According to harmonic transition-state theory on RPBE//rev-vdW-DF2, the transfer of one Si atom from adsorbed SiC(CH3)(NCH3)2 to the Ru(10-11) surface to leave adsorbed Me-amd (Me-amd: N,N'-dimethylacetamidinate) has a base-10 logarithm of the forward reaction rate constant in s⁻¹ at 200 °C of 12.6, a base-10 logarithm of the forward reaction rate constant in s⁻¹ at 300 °C of 12.7, a base-10 logarithm of the forward reaction rate constant in s⁻¹ at 400 °C of 12.7 and a log10 of the reverse rate constant in s⁻¹ at 300 °C, per site at unit coverages of -0.7.
At the harmonic transition-state theory on rev-vdW-DF2 level, *CH2 + *O → *CH + *OH on Mo(111) (remark: this method missed its lab check on barriers) shows a log10(kf/s⁻¹) at 200 °C, per site at unit coverages of 6.7, a log10(kf/s⁻¹) at 300 °C, per site at unit coverages of 7.7, a log10(kf/s⁻¹) at 400 °C, per site at unit coverages of 8.4 and a log10 of the reverse rate constant in s⁻¹ at 300 °C, per site at unit coverages of 8.7.
According to harmonic transition-state theory on r2SCAN+rVV10//rev-vdW-DF2, breakdown of Co(CH2CHCH2)(CO) already adsorbed on cobalt (0001) into Co(CO)* and CH2CHCH2* (remark: the same calculation in rev-vdW-DF2 missed its lab check on barriers; DFT didn't follow the whole path) has a base-10 logarithm of the forward reaction rate constant in s⁻¹ at 200 °C of 3.7, a base-10 logarithm of the forward reaction rate constant in s⁻¹ at 300 °C of 5.2, a base-10 logarithm of the forward reaction rate constant in s⁻¹ at 400 °C of 6.3 and a log10 of the reverse rate constant in s⁻¹ at 300 °C, per site at unit coverages of 4.8.
According to harmonic transition-state theory on rev-vdW-DF2, CH3CH2CH2CH(a) → CH3CH2CH2C(a) + H(a) on the Al-terminated (100) face of RuAl (remark: this method missed its lab check on barriers) has a base-10 logarithm of the forward reaction rate constant in s⁻¹ at 200 °C of -1.0, a base-10 logarithm of the forward reaction rate constant in s⁻¹ at 300 °C of 1.4, a base-10 logarithm of the forward reaction rate constant in s⁻¹ at 400 °C of 3.2 and a log10 of the reverse rate constant in s⁻¹ at 300 °C, per site at unit coverages of 6.7.
According to harmonic transition-state theory on rev-vdW-DF2, H2(ads) + Br(ads) → HBr(ads) + H(ads) on N/Ti-terminated TiN(100) (remark: this method missed its lab check on barriers; freeing the products takes more than this barrier; a reactant or product has no intact minimum) has a log10(kf/s⁻¹) at 200 °C, per site at unit coverages of -7.0, a log10(kf/s⁻¹) at 300 °C, per site at unit coverages of -3.6 and a log10(kf/s⁻¹) at 400 °C, per site at unit coverages of -1.3.
At the harmonic transition-state theory on r2SCAN+rVV10//rev-vdW-DF2 level, CCHCHC(C)CHC* dissociation into CCHCHCCHC* and C* on Rh(111) (remark: the same calculation in rev-vdW-DF2 missed its lab check on barriers; the saddle has no imaginary mode on a rigid slab; the barrier may be too low, as DFT didn't follow the whole path; the slab's lower magnetic state isn't used) shows a base-10 logarithm of the forward reaction rate constant in s⁻¹ at 200 °C of 0.7, a base-10 logarithm of the forward reaction rate constant in s⁻¹ at 300 °C of 2.8, a base-10 logarithm of the forward reaction rate constant in s⁻¹ at 400 °C of 4.4 and a log10 of the reverse rate constant in s⁻¹ at 300 °C, per site at unit coverages of 2.4.
At the harmonic transition-state theory on rev-vdW-DF2 level, the elementary step Al(N(CH3)2)3* + RhCl3* → Al(N(CH3)2)3Cl* + RhCl2* on RhAl(110) with mixed Al/Rh termination (remark: this method missed its lab check on barriers; only an estimate, as no saddle converged) shows a log10(kf/s⁻¹) at 200 °C, per site at unit coverages of 7.6, a log10(kf/s⁻¹) at 300 °C, per site at unit coverages of 8.3, a log10(kf/s⁻¹) at 400 °C, per site at unit coverages of 8.8 and a log10 of the reverse rate constant in s⁻¹ at 300 °C, per site at unit coverages of 4.5.
At the harmonic transition-state theory on rev-vdW-DF2 level, the reaction of Ni(tmeda)Cl2* with Al(C2H5)3* to form Ni(tmeda)Cl* and Al(C2H5)3Cl* on Al/Ni-terminated NiAl(110) (tmeda: tetramethylethylenediamine) (remark: this method missed its lab check on barriers; only an estimate, as no saddle converged; further bonds break past the saddle) shows a log10(kf/s⁻¹) at 200 °C, per site at unit coverages of 7.0, a log10(kf/s⁻¹) at 300 °C, per site at unit coverages of 7.9, a log10(kf/s⁻¹) at 400 °C, per site at unit coverages of 8.5 and a log10 of the reverse rate constant in s⁻¹ at 300 °C, per site at unit coverages of 1.4.
According to harmonic transition-state theory on r2SCAN+rVV10//rev-vdW-DF2, SiCl2I2(a) → SiClI2(a) + Cl(a) on the Si-terminated (10-12) face of NbSi2 (remark: the same calculation in rev-vdW-DF2 missed its lab check on barriers; only an estimate, as no saddle converged) has a base-10 logarithm of the forward reaction rate constant in s⁻¹ at 200 °C of 9.5, a base-10 logarithm of the forward reaction rate constant in s⁻¹ at 300 °C of 10.0, a base-10 logarithm of the forward reaction rate constant in s⁻¹ at 400 °C of 10.4, a log10 of the reverse rate constant in s⁻¹ at 300 °C, per site at unit coverages of -2.3 and a log10 of the reaction probability per gas-surface collision at 300 °C of -1.6.
At the harmonic transition-state theory on RPBE//rev-vdW-DF2 level, *IrCl(CO)3 + *Si → *Ir(CO)3 + *SiCl on Ir(111) shows a log10(kf/s⁻¹) at 200 °C, per site at unit coverages of 9.5, a log10(kf/s⁻¹) at 300 °C, per site at unit coverages of 10.1, a log10(kf/s⁻¹) at 400 °C, per site at unit coverages of 10.5 and a log10 of the reverse rate constant in s⁻¹ at 300 °C, per site at unit coverages of -2.0.
According to harmonic transition-state theory on r2SCAN+rVV10//rev-vdW-DF2, *Ta(NH2)Cl → *Ta(HCl)(NH) on ε-TaN(10-11) (N-terminated) (remark: the same calculation in rev-vdW-DF2 missed its lab check on barriers) has a base-10 logarithm of the forward reaction rate constant in s⁻¹ at 200 °C of -18.8, a base-10 logarithm of the forward reaction rate constant in s⁻¹ at 300 °C of -13.1, a base-10 logarithm of the forward reaction rate constant in s⁻¹ at 400 °C of -9.1 and a log10(k_rev/s⁻¹) at 300 °C of 7.4.
According to harmonic transition-state theory on rev-vdW-DF2, the formation of Al(CH3CH(CH2)CH3)* and (Cp)* from Al(CH3CH(CH2)CH3)(Cp)* on Al3Sc(111) with a terminating layer of Al and Sc atoms (remark: this method missed its lab check on barriers) has a base-10 logarithm of the forward reaction rate constant in s⁻¹ at 200 °C of 10.6, a base-10 logarithm of the forward reaction rate constant in s⁻¹ at 300 °C of 10.9, a base-10 logarithm of the forward reaction rate constant in s⁻¹ at 400 °C of 11.2 and a log10 of the reverse rate constant in s⁻¹ at 300 °C, per site at unit coverages of 3.0.
At the harmonic transition-state theory on optB88-vdW//rev-vdW-DF2 level, the bond scission of adsorbed SiH2OH that gives SiH2* and OH* on Si-terminated MoSi2(112) with the tetragonal crystal structure (remark: the same calculation in rev-vdW-DF2 missed its lab check on barriers) shows a base-10 logarithm of the forward reaction rate constant in s⁻¹ at 200 °C of 12.0, a base-10 logarithm of the forward reaction rate constant in s⁻¹ at 300 °C of 12.2, a base-10 logarithm of the forward reaction rate constant in s⁻¹ at 400 °C of 12.3 and a log10 of the reverse rate constant in s⁻¹ at 300 °C, per site at unit coverages of 8.1.
According to harmonic transition-state theory on r2SCAN+rVV10//rev-vdW-DF2, the reaction Mo(NH2)Cl2* → Mo(NH2)Cl* + Cl* on Mo/N-terminated β-Mo2N(001) (remark: the same calculation in rev-vdW-DF2 missed its lab check on barriers) has a base-10 logarithm of the forward reaction rate constant in s⁻¹ at 200 °C of 12.2, a base-10 logarithm of the forward reaction rate constant in s⁻¹ at 300 °C of 12.3 and a base-10 logarithm of the forward reaction rate constant in s⁻¹ at 400 °C of 12.4.
According to harmonic transition-state theory on rev-vdW-DF2, the MoO2Br2 + SiCl3 → MoO2Br + SiBrCl3 reaction with all species adsorbed on Si-terminated Mo3Si(110) (remark: this method missed its lab check on barriers) has a log10(kf/s⁻¹) at 200 °C, per site at unit coverages of -1.4, a log10(kf/s⁻¹) at 300 °C, per site at unit coverages of 1.3 and a log10(kf/s⁻¹) at 400 °C, per site at unit coverages of 3.2.
According to harmonic transition-state theory on optB88-vdW//rev-vdW-DF2, *OCHNCHO → *OCHNCO + *H over Cu(111) (remark: the same calculation in rev-vdW-DF2 missed its lab check on barriers) has a base-10 logarithm of the forward reaction rate constant in s⁻¹ at 200 °C of -1.3, a base-10 logarithm of the forward reaction rate constant in s⁻¹ at 300 °C of 1.3, a base-10 logarithm of the forward reaction rate constant in s⁻¹ at 400 °C of 3.1 and a log10 of the reverse rate constant in s⁻¹ at 300 °C, per site at unit coverages of 8.6.
At the harmonic transition-state theory on r2SCAN+rVV10//rev-vdW-DF2 level, CH3N(CH)CHCHNCH3* → CH3NCHCH* + CH3NCH* on Co/Si-terminated CoSi(100) (remark: the same calculation in rev-vdW-DF2 missed its lab check on barriers; the slab's lower magnetic state isn't used) shows a base-10 logarithm of the forward reaction rate constant in s⁻¹ at 200 °C of 1.4, a base-10 logarithm of the forward reaction rate constant in s⁻¹ at 300 °C of 3.4, a base-10 logarithm of the forward reaction rate constant in s⁻¹ at 400 °C of 4.8 and a log10 of the reverse rate constant in s⁻¹ at 300 °C, per site at unit coverages of -0.2.
According to harmonic transition-state theory on optB88-vdW//rev-vdW-DF2, the loss of one I atom from adsorbed AlClI to the Al/Co-terminated CoAl(110) surface, leaving AlCl* and I* (remark: the same calculation in rev-vdW-DF2 missed its lab check on barriers; a bond is so stretched that an adsorbate may be little more than its pieces) has a base-10 logarithm of the forward reaction rate constant in s⁻¹ at 200 °C of 10.8, a base-10 logarithm of the forward reaction rate constant in s⁻¹ at 300 °C of 11.2 and a base-10 logarithm of the forward reaction rate constant in s⁻¹ at 400 °C of 11.4.
According to harmonic transition-state theory on optB88-vdW//rev-vdW-DF2, AlH(CH3)2I(a) → AlH(CH3)2(a) + I(a) on the Al-terminated (110) face of Al3Ti (remark: the same calculation in rev-vdW-DF2 missed its lab check on barriers; a bond is so stretched that an adsorbate may be little more than its pieces; the path may not begin at the reactant's pose) has a base-10 logarithm of the forward reaction rate constant in s⁻¹ at 200 °C of 9.8, a base-10 logarithm of the forward reaction rate constant in s⁻¹ at 300 °C of 10.2 and a base-10 logarithm of the forward reaction rate constant in s⁻¹ at 400 °C of 10.4.
At the harmonic transition-state theory on RPBE//rev-vdW-DF2 level, the reaction SiHF3* → SiHF2* + F* on Si-terminated IrSi(011) (axes b < a < c) (remark: the path may rise further; only an estimate, as no saddle converged; further bonds break past the saddle; the reactant is unbound in this method, so this means little) shows a base-10 logarithm of the forward reaction rate constant in s⁻¹ at 200 °C of 8.2, a base-10 logarithm of the forward reaction rate constant in s⁻¹ at 300 °C of 8.8 and a base-10 logarithm of the forward reaction rate constant in s⁻¹ at 400 °C of 9.2.
According to harmonic transition-state theory on optB88-vdW//rev-vdW-DF2, the reaction SiF2I2* → SiF2I* + I* on Si-terminated NiSi2(111) (remark: the same calculation in rev-vdW-DF2 missed its lab check on barriers) has a base-10 logarithm of the forward reaction rate constant in s⁻¹ at 200 °C of 9.8, a base-10 logarithm of the forward reaction rate constant in s⁻¹ at 300 °C of 10.3, a base-10 logarithm of the forward reaction rate constant in s⁻¹ at 400 °C of 10.6, a log10 of the reverse rate constant in s⁻¹ at 300 °C, per site at unit coverages of 0.6 and a log10 of the reaction probability per gas-surface collision at 300 °C of -1.8.
At the harmonic transition-state theory on rev-vdW-DF2 level, the reaction SiHN(C(CH3)(NCH3))(CH3)* → Me-amd* + SiH* on Sc/Si-terminated ScSi(010) (axes c < a < b) (Me-amd: N,N'-dimethylacetamidinate) (remark: this method missed its lab check on barriers; the program warned about an electronic state) shows a base-10 logarithm of the forward reaction rate constant in s⁻¹ at 200 °C of 12.6, a base-10 logarithm of the forward reaction rate constant in s⁻¹ at 300 °C of 12.6, a base-10 logarithm of the forward reaction rate constant in s⁻¹ at 400 °C of 12.7 and a log10 of the reverse rate constant in s⁻¹ at 300 °C, per site at unit coverages of 1.9.
According to harmonic transition-state theory on optB88-vdW//rev-vdW-DF2, dissociation of adsorbed SiBrCl2 into SiBrCl* and Cl* on Si-terminated C54 TiSi2(111) (remark: the same calculation in rev-vdW-DF2 missed its lab check on barriers) has a base-10 logarithm of the forward reaction rate constant in s⁻¹ at 200 °C of 10.5, a base-10 logarithm of the forward reaction rate constant in s⁻¹ at 300 °C of 10.9, a base-10 logarithm of the forward reaction rate constant in s⁻¹ at 400 °C of 11.1 and a log10 of the reverse rate constant in s⁻¹ at 300 °C, per site at unit coverages of 11.7.
At the harmonic transition-state theory on r2SCAN+rVV10//rev-vdW-DF2 level, Al–ligand bond cleavage on Al-terminated γ-TiAl(110) (Al(N(CH3)2)2F* → Al(N(CH3)2)F* + N(CH3)2*) (remark: the same calculation in rev-vdW-DF2 missed its lab check on barriers; the slab's lower magnetic state isn't used) shows a base-10 logarithm of the forward reaction rate constant in s⁻¹ at 200 °C of 2.1, a base-10 logarithm of the forward reaction rate constant in s⁻¹ at 300 °C of 4.1, a base-10 logarithm of the forward reaction rate constant in s⁻¹ at 400 °C of 5.5, a log10 of the reverse rate constant in s⁻¹ at 300 °C, per site at unit coverages of 6.7 and a log10 of the reaction probability per gas-surface collision at 300 °C of 0.0.
According to harmonic transition-state theory on optB88-vdW//rev-vdW-DF2, the reaction cyclo[CH(SiCl)CHCHCHCH]* → (Cp)* + SiCl* on Ni/Si-terminated NiSi(010) (axes b < a < c) (remark: the same calculation in rev-vdW-DF2 missed its lab check on barriers) has a base-10 logarithm of the forward reaction rate constant in s⁻¹ at 200 °C of 6.9, a base-10 logarithm of the forward reaction rate constant in s⁻¹ at 300 °C of 8.1, a base-10 logarithm of the forward reaction rate constant in s⁻¹ at 400 °C of 9.0 and a log10 of the reverse rate constant in s⁻¹ at 300 °C, per site at unit coverages of 5.8.
According to harmonic transition-state theory on rev-vdW-DF2, the reaction SiC* → C* + Si* on Si-terminated PtSi(011) (axes b < a < c) (remark: this method missed its lab check on barriers) has a base-10 logarithm of the forward reaction rate constant in s⁻¹ at 200 °C of 0.8, a base-10 logarithm of the forward reaction rate constant in s⁻¹ at 300 °C of 3.0, a base-10 logarithm of the forward reaction rate constant in s⁻¹ at 400 °C of 4.5 and a log10 of the reverse rate constant in s⁻¹ at 300 °C, per site at unit coverages of 9.9.
At the harmonic transition-state theory on optB88-vdW//rev-vdW-DF2 level, the reaction cyclo[C(CH2CH3)(SiH3)CHCHCHCH]* → cyclo[C(CH2CH3)(SiH2)CHCHCHCH]* + H* on Ni-terminated δ-Ni2Si(100) (axes b < a < c) (remark: the same calculation in rev-vdW-DF2 missed its lab check on barriers; it probably has a faster way to split) shows a base-10 logarithm of the forward reaction rate constant in s⁻¹ at 200 °C of 13.0, a base-10 logarithm of the forward reaction rate constant in s⁻¹ at 300 °C of 13.1, a base-10 logarithm of the forward reaction rate constant in s⁻¹ at 400 °C of 13.1, a log10 of the reverse rate constant in s⁻¹ at 300 °C, per site at unit coverages of 12.3 and a log10 of the reaction probability per gas-surface collision at 300 °C of 0.0.
According to harmonic transition-state theory on optB88-vdW//rev-vdW-DF2, the reaction SiH2Cl2* → SiHCl2* + H* on Si-terminated CoSi2(111) precovered with 6.3 CH2CHCH2 per nm² (1.12 nm² cell) (remark: the same calculation in rev-vdW-DF2 missed its lab check on clean surfaces' barriers; the surface itself rearranges; the search may have missed a lower arrangement of the layer; the barrier may be too low, as DFT didn't follow the whole path; a lower path may have been missed) has a base-10 logarithm of the forward reaction rate constant in s⁻¹ at 200 °C of -9.1, a base-10 logarithm of the forward reaction rate constant in s⁻¹ at 300 °C of -5.5, a base-10 logarithm of the forward reaction rate constant in s⁻¹ at 400 °C of -2.9 and a log10 of the reactive sticking probability at 300 °C, assuming no blocking by the layer of -16.6.
According to harmonic transition-state theory on RPBE//rev-vdW-DF2, the reaction SiClF3(a) → SiClF2(a) + F(a) on RhSi(011) in the MnP structure with Si termination (axes b < a < c) (remark: the reactant is unbound in this method, so this means little) has a base-10 logarithm of the forward reaction rate constant in s⁻¹ at 200 °C of 1.0, a base-10 logarithm of the forward reaction rate constant in s⁻¹ at 300 °C of 2.9 and a base-10 logarithm of the forward reaction rate constant in s⁻¹ at 400 °C of 4.3.
According to harmonic transition-state theory on r2SCAN+rVV10//rev-vdW-DF2, *CHCHC(CHC)CHCH → *CHCHC(CHC)CHC + *H over Ni(111) (remark: the same calculation in rev-vdW-DF2 missed its lab check on barriers) has a base-10 logarithm of the forward reaction rate constant in s⁻¹ at 200 °C of 7.7, a base-10 logarithm of the forward reaction rate constant in s⁻¹ at 300 °C of 8.7, a base-10 logarithm of the forward reaction rate constant in s⁻¹ at 400 °C of 9.4 and a log10 of the reverse rate constant in s⁻¹ at 300 °C, per site at unit coverages of 8.5.
At the harmonic transition-state theory on RPBE//rev-vdW-DF2 level, *Al(CH3)3Br → *Al(CH3)3 + *Br over W(110) (remark: a bond is so stretched that an adsorbate may be little more than its pieces; no saddle, as the path falls straight to the products; further bonds break past the saddle) shows a base-10 logarithm of the forward reaction rate constant in s⁻¹ at 200 °C of 10.6, a base-10 logarithm of the forward reaction rate constant in s⁻¹ at 300 °C of 10.9 and a base-10 logarithm of the forward reaction rate constant in s⁻¹ at 400 °C of 11.1.